(111) facet of CdF2, reaction Cd* + F* + CH3COOH(g) → Cd(CH3COO)* + HF(g) at a top Cd atom (originally bonded to 7 F), 1.50 nm² cell by r2SCAN+rVV10 (remark: not checked against measurements) -> reaction energy for uptake of the ligand -0.30 eV
amorphous mixed oxide of indium, gallium and zinc in the atomic proportions 3:1:1, In atom (bonded to 5 O at 2.05 to 2.17 Å), defect-free, quenched sample 1 by LAK on r2SCAN geometries (remark: such values missed their lab check, which had only other elements; a learned potential made the glass) -> QCC C_Q for In-115 153 MHz